Computed values

Within r2SCAN, Ta-site Hf (Hf_Ta) in L12 TaCo3 [No. 221] (1 out of 8) is found to have a density of electronic states g(E) within roughly 0.4 eV on either side of the Fermi level of 0.835 states/eV per atom. Within r2SCAN, Nb8TaIr23 [P4/mmm] is found to have a density of electronic states g(E) within roughly 0.4 eV on either side of the Fermi level of 0.428 states/eV per atom. Within HSEsol, neutral Y on the In site (Y_In) in Y2InSn2 [No. 127] (calculated in a cell of 30 atoms) is found to have a density of electronic states g(E) within roughly 0.4 eV on either side of the Fermi level of 0.492 states/eV per atom. As3S2 [No. 12] was studied in vdW-DF-C09, where its density of electronic states g(E) within roughly 0.4 eV on either side of the Fermi level equals 0.390 states/eV per atom.